Calculated properties

According to transition-state theory on rev-vdW-DF2//r2SCAN+rVV10 (no better than guessing on published processes), the initial uptake of tricarbonyl(trimethylenemethane)ruthenium after the inhibitor thiophene (100 Pa; a layer with a one-molecule gap in each cell wherever it stays) on bare Ru(0001) versus amorphous SiO2 with 4.1 OH per nm² (precursor at 10 Pa) (remark: this method missed its lab check on sticking probabilities; first steps on ideal surfaces, not a film's selectivity; one patch of a glass that a learned potential made; the limits are for a further step that takes 1 s or no time; the reference surface relaxed to a lower form; the slab has a lower form; this approach missed its lab check on selectivity; uptake on Ru(0001) is rough) has a lower limit of log10 of the uptake rate on Ru(0001) over that on SiO2 (250 °C) of 5.7, a lower limit of log10 of the uptake rate on Ru(0001) over that on SiO2 (350 °C) of 4.9, a upper limit of log10 of the uptake rate on Ru(0001) over that on SiO2 (250 °C) of 8.1 and a upper limit of log10 of the uptake rate on Ru(0001) over that on SiO2 (350 °C) of 9.0.